## ilmenite-type MgGeO3 in R-3, (0001) surface, 4.6 Å film
DFT (PBEsol) results
average distance from each atom to its closest neighbor: 1.903 angstrom
z_max − z_min of the slab's atomic positions: 3.077 angstrom
minimum interatomic distance: 1.902 angstrom

## FeNiSi2 in P21, (100) surface, 13.4 Å film
DFT (PBE) results
remark: doubtful
average distance from each atom to its closest neighbor: 2.317 angstrom
z_max − z_min of the slab's atomic positions: 11.76 angstrom
minimum interatomic distance: 2.288 angstrom

## FeSi-type OsSi in P213, (001) surface, 7.2 Å film
DFT (PBE) results
average distance from each atom to its closest neighbor: 2.395 angstrom
z_max − z_min of the slab's atomic positions: 5.616 angstrom
minimum interatomic distance: 2.347 angstrom

## Al3N2As in P3m1, (11-20) surface, 8.2 Å film
DFT (PBEsol) results
average distance from each atom to its closest neighbor: 1.966 angstrom
z_max − z_min of the slab's atomic positions: 8.366 angstrom
minimum interatomic distance: 1.810 angstrom

## orthorhombic Ni2CuSn(100) surface in Ama2, no. 40, 4.2 Å thin film
DFT (PBEsol) results
average distance from each atom to its closest neighbor: 2.481 angstrom
z_max − z_min of the slab's atomic positions: 2.610 angstrom
minimum interatomic distance: 2.391 angstrom

## Cu in Fm-3m, (111) surface, 8.2 Å film
DFT (PBEsol) results
average distance from each atom to its closest neighbor: 2.501 angstrom
z_max − z_min of the slab's atomic positions: 6.107 angstrom
minimum interatomic distance: 2.501 angstrom

## orthorhombic TiPd2Ag(100) surface in Pmmn, no. 59, 6.9 Å thin film
DFT (PBE) results
average distance from each atom to its closest neighbor: 2.686 angstrom
z_max − z_min of the slab's atomic positions: 5.059 angstrom
minimum interatomic distance: 2.605 angstrom

## tetragonal dinickel boride(101) surface in I4/mcm, no. 140, 4.9 Å thin film
DFT (PBE) results
average distance from each atom to its closest neighbor: 2.048 angstrom
z_max − z_min of the slab's atomic positions: 3.537 angstrom
minimum interatomic distance: 2.047 angstrom